Simulation summary

isolated neutral As–Rb diatomic system, lowest electronic state found, relative to the separate atoms / scalar-relativistic LDA (remark: not checked against measurements) / E$_{int}$ at R = 1.3 Å 45.00 eV / E$_{int}$ at R = 1.4 Å 29.91 eV / E$_{int}$ at R = 1.5 Å 19.81 eV / E$_{int}$ at R = 1.6 Å 13.05 eV / E$_{int}$ at R = 1.8 Å 5.502 eV / E$_{int}$ at R = 2 Å 2.102 eV
m-HfO$_{2}$ (111) slab in vacuum (P21/c, 3 cation layers), with 4 H2O taken up on each face per 49 Å² cell / r2SCAN on r2SCAN+rVV10 geometries (remark: not checked against measurements; sensitive to the arrangement of H) / magnitude of the vacuum potential step across the slab 0.00 eV
amorphous silicon oxycarbide with 9% C and no H (modelled as Si42C10O64), one triplet O2 molecule, at one cell's lowest site, centred 3.08 Å from the nearest atom of the undisturbed glass, closest contact O to O 3.02 Å, at rest / r2SCAN+rVV10 (remark: the glass is a bond-switching model; the search can miss sites where the gas takes an electron or reacts) / net AIM charge on the molecule -0.02 e / ratio of the molecule's spin magnetic moment to its gas-phase value 0.99 / bond distance within the molecule 1.224 Å / maximum host-atom displacement 0.01 Å / glass strain energy 0.00 eV
bare anatase TiO2(101), etch step HBr(g) → Br (on 1 Ti) + H (on 1 O) (HBr splitting its H-Br bond, starting over Ti and O), 1.16 nm² cell / HSE06-D3(BJ)//r2SCAN+rVV10 (remark: not checked against measurements) / E$_{ads}$ before reaction (negative = bound) -0.48 eV / reaction energy from the separated reactants to the product -1.19 eV
gaseous ZnEt2(NMe3)⁺, doublet, cation of: diethyl(trimethylamine)zinc / ωB97X-D3(BJ) / ZPVE 6.860 eV
β-Si$_{3}$N$_{4}$ (0001) facet functionalized with NH$_{2}$ at 6.0/nm² and NH at 6.0/nm², surface Si atom (bonded to 3 N, and to O of the adsorbate; 1.4 Å below the adsorbate-free surface's top heavy atom) beside reacted MeCHO (turned into C2H6NO (with NH2 from the slab, on Si)), coverage 0.67 per nm² / HSE06 ΔSCF on r2SCAN+rVV10 geometries (remark: its lab check passed, but had no case like this; other products may be lower) / Si 2p3/2 binding energy (referenced to the vacuum level of the adsorbate-free surface, calibrated to one measured line) 105.01 eV / Si 2p3/2 BE shift from the substrate signal 0.33 eV
clean Cu(111) surface, reaction SiH(NMe2)3 → Si(NMe2)3* + H* (SiH(NMe2)3 = tris(dimethylamino)silane), 0.88 nm² cell / r2SCAN+rVV10 (remark: not checked against measurements) / ΔE$_{rxn}$ (separated reactants → adsorbed products, surface annealed) -1.59 eV
amorphous In2O3, In atom (bonded to 6 O; to 5 O without the defect; 3.83 Å from the defect) at an O vacancy (charge 0; the missing O was bonded to 3 In; nearest metals In at 1.5 Å, In at 2.0 Å, In at 2.3 Å, In at 3.4 Å and In at 3.6 Å) / r²SCAN (remark: such values missed their lab check, which had only other elements; a learned potential made the glass; it may ionize in a larger cell) / ¹¹⁵In NMR quadrupolar coupling parameter C_Q -190 MHz / electric-field-gradient (EFG) asymmetry η 0.87
IGZO [P2/m], Zn$_{Ga}$–Zn$_{Ga}$ pair, Ga and Zn ordered in rows, charge +1, spin 3/2, about Cs symmetry / r2SCAN on HSE06 geometries / N↑ − N↓ summed over all Ga atoms -0.02 electrons / N↑ − N↓ summed over all In atoms -0.02 electrons / N↑ − N↓ summed over all O atoms 2.80 electrons / N↑ − N↓ summed over all Zn atoms 0.23 electrons
polar orthorhombic (Pca21) HfO$_{2}$ with La on 6.25% of the cation sites and Mo on 3.12% of the cation sites, stress-free, one quasi-random Hf29La2MoO64 cell, uniform polarization reversal with oxygen crossing the cation planes, through Pbcm / r2SCAN+rVV10 (remark: not checked against measurements) / polarization reversal barrier 150.6 meV per formula unit / end-point energy difference of the switching path (final minus initial) at fixed dopant arrangement 4.4 meV per formula unit / spontaneous polarisation along c, taken as half the switched charge 68.0 μC/cm²
germanium dioxide [P4$_{2}$/mnm], glide by [001] on the (110) slip plane, between atomic planes 0.70 Å apart / PBEsol on r2SCAN geometries (remark: not checked against measurements) / unstable stacking energy, atoms relaxed laterally as well as along the fault normal 1865 mJ/m²
wurtzite-structured AlN(0001) thin film with titanium (0001) top and bottom electrodes shorted together, 8 cation planes thick, hcp Ti strained to fit the film, single domain / LDA on r2SCAN+rVV10 geometries (remark: the same calculation in HSE06 missed its lab check; the electrode is strained by up to 5.9%; an interface reacted) / Φ$_{n}$ (P pointing away from the interface) 1.79 eV / n-type Schottky barrier with polarisation pointing towards the interface 2.75 eV / E$_{F}$ − E$_{V}$ at the interface that the polarisation points away from 2.57 eV / hole Schottky barrier height with polarization pointing toward the interface 1.60 eV
shorted parallel-plate capacitor made of (0001)-oriented WZ Al$_{0.67}$Sc$_{0.33}$N and (111)-oriented, niobium-terminated NbN electrodes, 8 cation planes thick, ordered alloy with zigzag chains of the rarer cation, rock-salt NbN strained to fit the film, abrupt single-domain model / PBEsol on r2SCAN+rVV10 geometries (remark: the same calculation in r2SCAN+rVV10 missed its lab check; the electrode is strained by up to 5.0%; a band edge may be pinned at the Fermi level; includes any change in the interface's bonding) / change in electron Schottky barrier height on polarization reversal (P away from minus toward the electrode) 0.59 eV
aqueous conversion of [Fe(C2H4NO2)(H2O)4]⁺ (octahedral, quintet, ligand bound by 1 amine N and 1 carboxyl O) to [Fe(C2H4NO2)(H2O)3]⁺ (trigonal bipyramidal, quintet, ligand bound by 1 amine N and 1 carboxyl O), balanced by liquid water; ligand, in any protonation state: glycinate / ωB97M-V/SMD//B3LYP-D4 with no outer waters (remark: not checked against measurements) / standard free energy change ΔG° at 25 °C 14.7 kJ/mol
Ru(0001), with a quarter layer of O in hcp hollows (2×2), I atom (in ITi; bonded to Ti) of reacted TiI4 (split into ITi (on O and Ru) and 3 × I (on Ru)), coverage 0.99 per nm² / PBEsol ΔSCF on r2SCAN+rVV10 geometries (remark: its lab check passed, but had no case like this; other products may be lower) / iodine 3d5/2 electron binding energy below the Fermi level after calibration against a single experimental peak 619.09 eV
polar Pca2₁ ZrO$_{2}$ containing Gd on 6.25% of cation sites together with compensating O-site vacancies on 1.56% of O sites, clamped to the polar phase's (111) plane at 0% biaxial strain, in its own lowest orientation, one quasi-random Zr30Gd2O63 cell / r2SCAN+rVV10 / cell volume normalized per cation site 34.46 Å3 / (σ$_{xx}$ + σ$_{yy}$)/2 with z along the plane normal, tensile positive 0.6 GPa
clean W(110) surface, reaction MoF6 → MoF5* + F* at a full inhibitor layer of butanethiol (bound by BuSH → C4H9* + S* + ½ H2; 2.7 per nm²), 1.48 nm² cell / optB88-vdW//r2SCAN+rVV10 (remark: not checked against measurements; the inhibitors move aside, over an unknown barrier) / reaction energy before product desorption, relative to the separated reactants -2.30 eV
reaction Ta(CH3C(CH2)(CH3)N)* → Ta* + CH3C(CH2)(CH3)N* on N-terminated ε-TaN(10-11) / r2SCAN+rVV10//rev-vdW-DF2 (remark: the same calculation in rev-vdW-DF2 missed its lab check) / activation barrier relative to the adsorbed reactant 1.20 eV
(0001)-oriented wurtzite AlN between shorted (110)-oriented rhodium electrodes, 8 cation planes thick, fcc Rh strained to fit the film, abrupt single-domain model, at the interface that the polarization points toward / r2SCAN+rVV10 (remark: not checked against measurements) / surface density of contacts between the film's N and the electrode's Rh 4.8 per nm² / shortest N(film)–Rh(electrode) distance 2.39 Å / avg. contact length, film N to electrode Rh 2.47 Å / surface density of contacts between the film's Al and the electrode's Rh 33.6 per nm² / shortest Al(film)–Rh(electrode) distance 2.43 Å / avg. contact length, film Al to electrode Rh 2.71 Å
dissociation of ReCl$_{3}$⁻ into ReCl$_{2}$ and Cl⁻ in the gas phase / ωB97M-V//ωB97X-D3(BJ) (remark: not checked against measurements; a ground state's spin is unsure; the ion may have a lower form) / E$_{diss}$ at 0 K 2.25 eV
otherwise bare Si(001)-(2×1), reaction Cl* + H* → HCl(g) (recombinative desorption) at neighbouring atoms of two dimers in one row (Si-Cl and C-H), 2.36 nm² cell / r2SCAN+rVV10 (remark: other bonds change too; the surface rearranged as it relaxed) / ZPE correction to E$_{a}$ -0.18 eV
amorphous multicomponent oxide with In, Ga and Zn cations in a mole ratio of 4:1:1, O atom (neighbours Ga at 1.85 Å (which has 5 O), In at 2.07 Å (6 O), In at 2.17 Å (6 O)), defect-free, quenched sample 4, 1 eV broadening, energy scale calibrated to ZnO's measured peak / r2SCAN with a full core hole (remark: not checked against measurements; a learned potential made the glass) / oxygen K-edge photoabsorption cross section at peak 1 of 2 1.20 Mb / σ$_{peak}$ (O K-edge, 2nd of 2 peaks) 0.75 Mb
diamond cubic silicon, Sb$_{Si}$–Si$_{i}$ pair, charge 0, spin 1/2, about Cs symmetry, nucleus: Sb with 2 Si at 2.45 to 2.47 Å, part of the defect and with the most spin / r2SCAN on HSE06 geometries / electric quadrupole coupling eQV_zz/h of the antimony-121 nucleus -290 MHz / site spin magnetisation (Voronoi-cell integration) 0.402 electrons
BuSH adsorbed on amorphous SiO2 with 4.1 Si-CH3 per nm², coverage 0.69 per nm², intact / r2SCAN+rVV10 (remark: not checked against measurements; one small patch, and a learned potential made the glass) / adsorption energy, defined as E(adsorbate/surface) − E(surface) − E(free adsorbate) -0.58 eV
aqueous Si-O bond rupture in the Si(NHSiH$_{3}$)$_{2}$(OH)-OSiH$_{3}$ cluster model of Si oxynitride with F⁻ as the etching species, 3 further explicit waters, etchant at 1 mol/L, associative path / r2SCAN-D4/SMD//B3LYP-D4 (remark: this method missed its lab check) / complexation free energy at 25 °C (reactant complex minus separated reactants) 15.7 kJ/mol / ΔG‡(TS1) vs. separated reactants (Si–F formation, 25 °C) 37.6 kJ/mol / ΔG of the adduct intermediate with respect to the separate reactants at 25 °C 16.4 kJ/mol / ΔG of TS2 vs. separated reactants (Si–O cleavage, 25 °C) 57.6 kJ/mol / relative free energy of the product complex (PC) at 25 °C, with the sum of the isolated reactants set to zero 30.5 kJ/mol
amorphous In-Ga-Zn oxide (In:Ga:Zn = 2:1:1), O atom (bonded to 1 In, 1 Ga and 1 Zn; to 2 In, 1 Ga and 1 Zn without the defect; 1.93 Å from the defect) at an O vacancy holding two H (charge +2; as one H on metal and a hydroxyl; the missing O was bonded to 2 In and 2 Zn; nearest metals Zn at 1.9 Å, In at 2.2 Å, In at 2.2 Å, Zn at 2.6 Å and Zn at 3.5 Å) / r²SCAN (remark: such values missed their lab check; a learned potential made the glass; the sign means little, as η is near 1) / oxygen-17 quadrupolar coupling C_Q -3.50 MHz / electric-field-gradient (EFG) asymmetry η 0.96
tungsten disilicide [I4/mmm], substrate-free layer, 1.17 nm thick, parallel to the (001) plane, 9 atomic layers, both faces Si-terminated and cut 1.29 Å above the next W layer / PBEsol on rescaled r2SCAN geometries / N(E$_{F}$) 0.482 states/(eV atom)
gallium nitride [P6$_{3}$mc], ordered alloy with Al substituting for 1 of 2 Ga atoms, wurtzite structure, neutral GaAlN2 cell of symmetry P3m1, Al fills whole (0001) planes, in tension along [0001], other stresses relaxed / r²SCAN / ε$_{trans}$ (⊥ load, ⊥ [2-1-10]) at ε$_{axial}$ = +1% -0.2 % / ε$_{trans}$ (⊥ load, ⊥ [2-1-10]) at ε$_{axial}$ = +2.5% -0.4 % / ε$_{trans}$ (⊥ load, ⊥ [2-1-10]) at ε$_{axial}$ = +5% -0.8 % / ε$_{trans}$ (⊥ load, ⊥ [2-1-10]) at ε$_{axial}$ = +7.5% -1.0 % / ε$_{trans}$ (⊥ load, ⊥ [2-1-10]) at ε$_{axial}$ = +10% -1.2 % / ε$_{trans}$ (⊥ load, ⊥ [2-1-10]) at ε$_{axial}$ = +12.5% -1.3 %
substitutional Ge on the S site in freestanding 1T-HfS$_{2}$ monolayer / rev-vdW-DF2 (remark: such values missed their lab check) / charge-state transition level (0/-) referenced to the VBM 1.19 eV / charge-state transition level (0/-) under the CBM 0.03 eV / Fermi-level position of the 0/-1 charge-state transition, with the vacuum level as zero -5.33 eV / charge-state transition level (-/2-) referenced to the VBM 1.49 eV / charge-state transition level (-/2-) under the CBM -0.27 eV / Fermi-level position of the -1/-2 charge-state transition, with the vacuum level as zero -5.03 eV
oxygen vacancy with 2 incorporated hydrogen atoms near the interface of amorphous Al$_{2}$O$_{3}$ on amorphous InGa$_{3}$Zn$_{2}$O$_{8}$, 1.1 Å into the amorphous InGa3Zn2O8 from interface 1 / HSE (remark: one site in one model) / spin-only total magnetic moment of the supercell, charge state +1 1 μ_B / highest Hirshfeld atomic spin density, on Ga, q = +1 0.18 μ_B
molybdenum [Im-3m], substrate-free layer, 0.73 nm thick, parallel to the (111) plane, 8 atomic layers, 300 K, current along [1-21] / RPBE on rescaled r2SCAN geometries (remark: not checked against measurements) / width-normalized ballistic conductance at ΔE$_{F}$ = -0.2 eV 7.31 G₀/nm / width-normalized ballistic conductance at ΔE$_{F}$ = -0.1 eV 7.14 G₀/nm / width-normalized ballistic conductance at ΔE$_{F}$ = +0.1 eV 4.97 G₀/nm / width-normalized ballistic conductance at ΔE$_{F}$ = +0.2 eV 5.18 G₀/nm
defective α-AlF$_{3}$(01-12) surface with one AlF$_{3}$ added as an ad-unit, ligand transfer F* + SiHCl(CH3)2 → H* + SiFCl(CH3)2, which hands H to the added Al atom (originally bonded to 5 F), 1.92 nm² cell / rev-vdW-DF2//r2SCAN+rVV10 (remark: r2SCAN+rVV10 missed its lab check on barriers; a lower path may exist; the barrier may be largely the molecule's release from another site) / activation energy from the adsorbed state 1.86 eV / transition-state energy vs. reactants at infinite separation 0.95 eV / reverse activation energy from the adsorbed products 1.85 eV / overall activation energy with desorption included, taken as the largest climb from any state to a later one 1.86 eV